crystal	space group	system	theory	remark	result	lab value
SnSi₂Ge₃	#44	-	GFN1-xTB (tight binding)	-	cell volume per atom 24 Å^3/atom	-
ZnW₆SiSe₆	#174	P = 9 GPa	PBE	-	lattice parameter a 7.775 Å; lattice constant c 4.549 Å; calculated density 11.65 g/cm^3; mean nearest-neighbor separation 2.612 Å; minimum first-shell distance around Zn 2.923 Å; maximum first-shell bond length around zinc 3.063 Å	-
Cu₆Pt	#166	-1% biaxial strain parallel to (0001)	GFN1-xTB (tight binding)	-	cell volume per atom 14 Å^3/atom	-
Ni₂CoMn	#25	-	MEAM (force field)	-	cell volume per atom 11 Å^3/atom	-
3R-indium(II) selenide	-	-	PBE+D3(BJ)	-	lattice parameter a 4.039 Å; lattice constant c 24.90 Å; calculated density 5.487 g/cm^3; mean nearest-neighbor separation 2.662 Å; minimum In–neighbor distance d_min 2.662 Å	a = 4, c = 24.946 Å (γ-3R, single crystal), density 5.53 g/cm³ (rhombohedral)
Sn3Si3N8	C2	-	r²SCAN	-	avg. NN distance at the Sn site (4 neighbors) 2.032 Å	-
AlN	Fm-3m	+1.2% shear strain between [001] and [110]	GW (G₀W₀@PBE)	-	computed band gap 5.9 eV	AlN (phase not stated): band gap 6.0 eV (gate dielectric)
TiHfSr₂O₆	#25	+4.5% [010]/[100] shear strain	PBEsol	-	average electron effective mass 1.49 m₀	-
ZrSi₄C₅	#156	-	PBEsol	-	E_f -0.1 eV/atom	-
Co₈Nb₃Ta	#115	-3% biaxial strain parallel to (001)	MACE-MPA-0 (machine-learned potential)	-	cell volume per atom 12 Å^3/atom	-
NiPtCo₂Fe₄	#12	-	PBE	-	magnetization M 1.8 Bohr magnetons per atom	-
SnTi₂Pb₃O₉	#6	+2.25% biaxial (001) strain at constant perpendicular cell length	PBEsol	doubtful	average electron effective mass 4.62 m₀	-